DFT results

## Co2 In1 Sm1 (space group Pmma)
r2SCAN results
energy above hull: 43 meV/atom

## La6SnO12 (space group P-1)
r2SCAN results
energy above hull: 99 meV/atom
cohesive energy: 6.37 eV/atom
states at Fermi level: 0.20 per eV per atom
unenhanced Sommerfeld coefficient: 8.7 mJ/(mol K²)
formation energy with spin-orbit coupling: -3.160 eV/atom

## Ca1 Cl6 Fe1 (space group C2/c)
r2SCAN+U+rVV10 results
energy above hull: 122 meV/atom
density: 2.54 g/cm³

## Al2 C1 V3 (space group P4132)
r2SCAN results
energy above hull: 39 meV/atom